crystal	symmetry	case	functional	undoped Seebeck coefficient at 600 K [uV/K]
Hf2 Ni1 S4	No. 8	temperature: 600	a constant relaxation time in r²SCAN with spin-orbit coupling	-32